Simulation summary

BCd$_2$ (P$\bar{3}$m1) was studied in r2SCAN+SOC, where its ΔE$_f$ equals 0.26 eV/atom. Within PET-OMat-S (machine-learned potential), N$_3$Ta$_2$W (P$\bar{6}$2c) is found to have a bulk elastic modulus of 322 GPa. Within PET-OMat-S (machine-learned potential), AgBaLiSe$_4$V (I$\bar{4}$) is found to have a C$_{11}$ of 50.65 GPa, a C$_{12}$ of 44.86 GPa, a C$_{13}$ of 24.34 GPa, a C$_{33}$ of 43.19 GPa and a C$_{44}$ of 15.77 GPa. In$_2$LuZr$_3$ (P$\bar{3}$m1) was studied in PET-OMat-S (machine-learned potential), where its volume per atom equals 23.3 Å^3/atom. Au$_5$Nb (Cmmm) (under uniaxial strain of -2.4% in the [001] direction, other dimensions fixed) was studied in r2SCAN meta-GGA (remark: without LO-TO splitting), where its highest-frequency Γ mode without LO–TO splitting equals 176 cm-1. Ag$_2$Cu$_2$Te$_4$Ti (I$\bar{4}$2m) (under biaxial strain of +1.5% in the (001) plane) was studied in r2SCAN meta-GGA, where its E(ε) − E(0) equals 2.220 meV/atom and its average of the two in-plane principal stresses (tension taken as positive) equals 0.877 GPa. Ta3VC2Si2 (Pm) was studied in DFT (PBEsol), where its bulk elastic modulus equals 209 GPa. Within r2SCAN meta-GGA, gamma-NOTa is found to have a lowest optical phonon frequency at Γ (imaginary shown as negative) of 72.68 cm-1, a directionally averaged lattice thermal conductivity κ$_L$ at room temperature of 8.575 W/(m·K) and an isotopically pure lattice thermal conductivity κ$_{pure}$ at room temperature, averaged over x, y and z of 8.578 W/(m·K). Within LDA (VWN), Al$_2$Hg (Fm$\bar{3}$m) (keeping the AuAl$_2$ lattice) is found to have a DOS near E$_F$ (about ±0.2 eV) of 0.241 states/eV per atom and a mean magnitude of the group velocity on the Fermi surface of 9.243 10⁵ m/s. Within HSE06 hybrid DFT, Cu$_8$Ir (I4/mmm) is found to have a lowest optical phonon frequency at Γ (imaginary shown as negative) of 119.4 cm-1. Within HISS+SOC, Ba2TcH7 (Cm) is found to have a calculated E$_g$ of 3.17 eV. Within PET-OMAD-S (machine-learned potential), CuRu$_2$Ta (Fm$\bar{3}$m) is found to have a lowest optical phonon frequency at Γ (imaginary shown as negative) of 152.5 cm-1.